Calculated properties

compound; case; method; remark; result
C-substituted 2H-WS2 (P63/mmc, 2.08% of S replaced, N_C = 7.7×10²⁰ cm⁻³); bulk layered crystal, periodic array of neutral dopants, at the undoped r2SCAN+rVV10 lattice, no spin-orbit coupling; LAK on r2SCAN+rVV10 geometries; not checked against measurements; "dopant-induced CB edge shift (host-core reference) 0.073 eV; CBM spectral weight 91 %; projection of the CBM state onto C 0.4 %"
3C-SiC (F-43m) with Zn on 3.12% of the Si sites (1.5×10²¹ cm⁻³); periodic array of neutral dopants, at the undoped r2SCAN lattice, no spin-orbit coupling; HSE06 on r2SCAN geometries; "not checked against measurements; its carriers are neither clearly free nor bound"; "dopant-induced CB edge shift (host-core reference) 0.150 eV; CBM spectral weight 96 %; projection of the CBM state onto Zn 2.2 %; exchange splitting of the conduction band minimum (minority minus majority spin) 0.012 eV"